Calculated properties

Compound, Symmetry, System, Theory, Remark, Result
Rh-on-Rh(111) thermal ALD with Rh[MeC(NMe)2](CO)2 and H2O half-cycles, -, "doses: 10 Pa for 2 s then 100 Pa for 10 s, with 5 s purges, Me-amd: N,N'-dimethylacetamidinate", a mean-field microkinetic model on RPBE//rev-vdW-DF2 (worse than guessing on published processes), "this model missed its lab check; the model has no sink for the precursor's carbon, so any that stays limits growth; self-limited growth, with solid C favoured; not yet steady; growth that counts as self-limited may still rise with the dose", net Rh growth per cycle at 200 °C 0.25 atoms/nm²
displacement of 2 H2O from aqueous [Fe(H2O)6]³⁺ by one C6H8N3O2⁻ anion to form [Fe(C6H9N3O2)(OH)(H2O)3]²⁺, -, "ligand, in any protonation state: L-histidinate", r2SCAN-D4/SMD//B3LYP-D4 with no outer waters, the same calculation in ωB97M-V/SMD missed its lab check; the method's mean absolute error on like measurements is 10.1 log units, binding constant expressed as log10 K at 25 °C 33.0
one Mg atom on suspended single-layer 1H-MoTe2 containing one Mo vacancy, -, -, rev-vdW-DF2 on r2SCAN+rVV10 geometries, the same calculation in r2SCAN+rVV10 missed its lab check, "binding energy at the most stable site, relative to the free atom (positive = bound) 2.98 eV; energy at the penetration transition state, referenced to the free atom -2.98 eV; energy at the most stable site relative to an adatom on the pristine sheet -2.70 eV; saddle-point energy for permeation through the sheet, relative to an adatom on the pristine sheet -2.70 eV"
short-circuited Mo(110)/Hf0.5Zr0.5O2(001)/Mo(110) capacitor with a polar Pca2_1 film, -, "8 cation planes thick, ordered alloy, bcc Mo strained to fit the film, abrupt single-domain model, polarization counted from cubic fluorite, with Y in place of all the outermost cations and 1/2 O removed for each outermost cation at its top interface, at the bottom electrode", r2SCAN+rVV10, this method missed its lab check; includes any change in the interface's bonding, electron barrier change ΔΦn upon polarization switching (away from the electrode minus toward it) 0.07 eV; effective screening length of the electrodes 0.007 Å
amorphous Ga-Zn oxide (Ga:Zn = 2:1), -, "O atom (bonded to 1 Ga and 2 Zn; 2.78 Å from the defect) at an O vacancy holding two H (charge +2; as one H on metal and a hydroxyl; the missing O was bonded to 2 Ga and 1 Zn; nearest metals Ga at 1.8 Å, Ga at 1.9 Å, Zn at 3.2 Å, Ga at 3.4 Å and Ga at 3.5 Å)", HSE06 on r2SCAN geometries, such values missed their lab check; a learned potential made the glass, ¹⁷O quadrupolar coupling constant C_Q 4.97 MHz
a-Ga2O3, -, "Ga atom (bonded to 6 O at 1.89 to 2.25 Å), defect-free, quenched sample 7", r2SCAN with semicore states, such values missed their lab check; a learned potential made the glass, ⁷¹Ga quadrupole coupling constant (C_Q) -18.8 MHz
non-crystalline In–Ga–Zn oxide with [In]:[Ga]:[Zn] = 3:1:1, -, "H atom (neighbours In at 1.83 Å (which has 5 O), In at 1.97 Å (4 O); nearest O at 2.79 and 2.79 Å) at an O vacancy holding one H (charge 0; as H on metal; the missing O was bonded to 3 In; nearest metals In at 2.0 Å, In at 2.1 Å, In at 2.1 Å, Ga at 3.5 Å and In at 3.8 Å)", LAK on r2SCAN geometries, not checked against measurements; a learned potential made the glass; it may ionize in a larger cell; this form is never the stable one in HSE06, ¹H isotropic hyperfine coupling constant 98 MHz; smallest-magnitude principal value of the ¹H hyperfine tensor 95.0 MHz; principal hyperfine parameter Aii of ¹H (second largest in magnitude) 96.0 MHz; strongest principal hyperfine coupling to the hydrogen-1 nucleus 103 MHz
Nb in place of one Si atom 2.6 Å below the Si-terminated MnP-type RhSi(011) surface, -, axes b < a < c, BEEF-vdW on rescaled rev-vdW-DF2 geometries, "the same calculation in rev-vdW-DF2 missed its lab check on pure metals; reference state: a whole plane shifted sideways, so it may depend on the slab's size", segregation energy relative to the equivalent site 4.2 Å below the surface (negative if this site is favored) -0.85 eV
β-silicon nitride, "P63/m, no. 176", "pair made of C on the Si site and B on the Si site, net spin 0 μB at charge -1 and 1 μB at charge -2", HISS, the pair isn't bound at some charges; from an extrapolated curve; such values missed their lab check, "relaxation energy in charge state -2, from the equilibrium geometry of charge state -1 2.81 eV; electron–phonon coupling strength (Huang–Rhys factor) in charge state -2, from the geometry of charge state -1 59"
4H-SiC, P63mc, "interstitial Au, 4H polytype, charge +2, spin 1/2, about Cs symmetry, nucleus: C with 4 Si at 1.88 to 1.89 Å, 2.86 Å from the atom with the most spin", HSE06 hybrid DFT, -, A_iso(¹³C) 13.2 MHz; axial component b of the carbon-13 hyperfine tensor (A∥ = a + 2b) 3.95 MHz; site spin magnetisation (Voronoi-cell integration) 0.036 electrons; site-projected net spin of s character (PAW sphere) 0.002 electrons; l = 1 component of the spin population in the atom's PAW sphere 0.021 electrons
the reaction SiCH3* → CH3* + Si* on Pt(111), -, -, harmonic transition-state theory on RPBE//rev-vdW-DF2, -, "log10 of the forward rate constant in s⁻¹ at 200 °C -6.5; log10 of the forward rate constant in s⁻¹ at 300 °C -3.2; log10 of the forward rate constant in s⁻¹ at 400 °C -0.9; log10 of the reverse rate constant in s⁻¹ at 300 °C, per site at unit coverages 4.5"
monoclinic zirconia, -, "pair made of the O self-interstitial and Nb on the Zr site, charge -2, spin 1/2, about C1 symmetry, nucleus: Zr with 8 O at 2.08 to 2.52 Å, 3.39 Å from the atom with the most spin", DD-PBE0 on HSE06 geometries, hardly checked against measurements for such a metal; the isotropic part lacks core polarization, Zr-91 spin-dipolar hyperfine constant A_dip (A∥ = A_iso + 2A_dip) 0.49 MHz
wurtzite GaN co-doped with Ca (8.33% of cation sites) and Zr (8.33% of cation sites), -, "(0001) film at +2% biaxial strain, one quasi-random Ga40Ca4Zr4N48 cell, lowest unconstrained path found for polarization reversal in 48 formula units", DFT (PBEsol), not checked against measurements, "transition-state energy for polarization switching, relative to the initial polar state 76.1 meV per formula unit"
Al7BN8, Cm, "Gd on B's site, an ordered alloy", r2SCAN with HSE06 band edges + a polaron self-interaction correction, the carriers may be the host's own; such peaks were too low in GaN, luminescence peak if a centre of charge +1 captures an electron radiatively 4.27 eV
N2H4* → NH2NH* + H* on acac-precovered Ir(111) (3.1 acac/nm²), -, "1.61 nm² cell, acac: acetylacetonate", r2SCAN+rVV10//rev-vdW-DF2, "the same calculation in rev-vdW-DF2 missed its lab check on clean surfaces' barriers; the layer rearranges into a higher form than its reference, and a lower one may exist; the layer has a lower arrangement that the search missed; the barrier may be too high, as the path starts above the reactants' lowest state; the search may have missed a lower arrangement of the layer", barrier height from the adsorbed reactant to the transition state 0.96 eV
α-quartz SiO2(0001) with 9.7 geminal silanols per nm², -, "Ti atom (bonded to 4 F, and to 2 O of the surface) of intact adsorbed TiF4, coverage 0.70 per nm²", PBEsol ΔSCF on r2SCAN+rVV10 geometries, "its lab check passed, but had no case like this; its calibration, in a metal, may not carry over; less sure, as electrons probably drifted into a level that the hole pulls down; less sure for a transition metal in a compound", "Ti 2p3/2 core-level binding energy (CLBE, from the surface's pre-adsorption vacuum level, aligned to one measured peak) 464.73 eV"
amorphous In-Ga oxide (In:Ga = 2:1), -, "In atom (bonded to 6 O at 2.09 to 2.34 Å), defect-free, quenched sample 5", LAK on r2SCAN geometries, "such values missed their lab check, which had only other elements; a learned potential made the glass; the sign means little, as η is near 1", ¹¹⁵In quadrupolar coupling constant C_Q 173 MHz
interstitial H in non-crystalline Ga-Sn oxide of metal ratio Ga:Sn = 1:1, -, "charge +1, as a hydroxyl whose O is bonded to Ga at 2.15 Å, Sn at 2.21 Å, Sn at 2.49 Å, with the next O 2.16 Å from H", r2SCAN meta-GGA, a learned potential made the glass; this method's wavenumbers just missed their lab check, O-H stretching frequency in the harmonic approximation 3641 cm^-1; R_O-H 0.973 Å; net Bader charge of H 0.60 e
non-crystalline In–Ga–Zn oxide with [In]:[Ga]:[Zn] = 2:3:1, -, "O atom (bonded to 2 In and 1 Ga at 1.85 to 2.16 Å), defect-free, quenched sample 8", LAK on r2SCAN geometries, such values missed their lab check; a learned potential made the glass, ¹⁷O quadrupolar coupling constant C_Q 4.54 MHz
cubic Sc2O3, Ia-3, "N on O's site next to Zr on Sc's site, in its lowest form at each charge", DD-r2SCAN, the supercell may bias an open shell's anisotropy; not checked against measurements, "lowest principal elastic dipole moment at charge +1 and EF = Ev (positive sign: defect expands the lattice) 3.9 eV; second-largest principal value of the elastic dipole tensor Pij at q = +1 with the Fermi level at the valence band edge (positive sign for expansion) 4.7 eV; largest eigenvalue of the defect force-dipole tensor at charge +1, with the Fermi level at the valence band edge (positive when the defect expands the lattice) 6.7 eV"
fluorinated monoclinic HfO2(-111) with 18.3 × 10¹⁴ F atoms/cm², -, "one impact of a neutral 25 eV Cl atom, incident along the normal, aimed at a point 0.1 Å from the highest Hf atom, on a line that passes 0.54 Å from F 1.8 Å above the top and 0.10 Å from Hf at the top, slab at 0 K, depths below the host's highest atom, negative above it", r2SCAN molecular dynamics, "one trajectory, not a mean", increase in potential energy at t = 35 fs 7.82 eV; increase in potential energy at t = 48.3 fs 6.90 eV; increase in potential energy at t = 79.5 fs 11.26 eV; increase in potential energy at t = 123.1 fs 11.54 eV; increase in potential energy at t = 149 fs 11.68 eV; increase in potential energy at t = 221 fs 10.44 eV
GaN(0001) with 75 % F coverage relative to top-layer Ga, -, "ligand transfer F* + SiCl4 → Cl* + SiFCl3, which hands Cl to a top Ga atom (originally bonded to 3 N and 3 F), 1.40 nm² cell", HSE06-D3(BJ)//r2SCAN+rVV10, r2SCAN+rVV10 missed its lab check on barriers; a higher saddle may lie on the way; a lower path may exist; other bonds change too; the polar slab has an unscreened field, "forward activation barrier starting from the adsorbed reactant 0.18 eV; energy of the TS referenced to the separated reactants -0.82 eV; reverse activation energy from an intermediate 1.01 eV; effective barrier including desorption, defined as the largest rise from any state to a later state 1.00 eV"
H-terminated Ge(001)-(2×1), -, "reaction SnH4(g) + H* → SnH3* + H2(g) (exchange with a surface group; the two bonds swap partners) at a surface Sn atom next to Ge, 2.56 nm² cell", ωB97M-V//r2SCAN+rVV10, not checked against measurements, "pre-reaction adsorption energy, negative when bound -0.32 eV; reaction energy with both reactants and products at infinite separation -0.75 eV; energy change from separated reactants to products still adsorbed on the surface -0.82 eV; energy of desorption of the gaseous product 0.07 eV"
one B atom on free-standing monolayer h-BN with a four-atom hole (one B and its three neighbours), -, -, HSE06-D3(BJ) on r2SCAN+rVV10 geometries, barely checked against measurements, "binding energy at the most stable site (relative to the free atom, positive if bound) 4.07 eV; energy relative to an adatom on the pristine sheet, at its deepest site -3.47 eV"